tetragonal TiMnLaSi2 in I-4m2, with the lattice vectors of LaMnTiGe2 / MS-PBEl (remark: doubtful) / D(E) averaged from about 0.2 eV below to about 0.2 eV above EF: 0.640 states/eV per atom / degree of spin polarisation around EF: -41.05 % / largest atomic spin magnetic moment: 3.046 μ_B
rhombohedral SnPdCu2 in R3m, under 2.5 GPa / PBEsol / D(E) averaged from about 0.2 eV below to about 0.2 eV above EF: 0.321 states/eV per atom
tetragonal ZnWSi2 in I-4m2 / LDA / D(E) averaged from about 0.2 eV below to about 0.2 eV above EF: 0.616 states/eV per atom / ⟨vF⟩: 4.143 10⁵ m/s
Co7Pd in P-6m2 / PBEsol / D(E) averaged from about 0.2 eV below to about 0.2 eV above EF: 0.836 states/eV per atom / degree of spin polarisation around EF: -61.96 % / largest atomic spin magnetic moment: 1.710 μ_B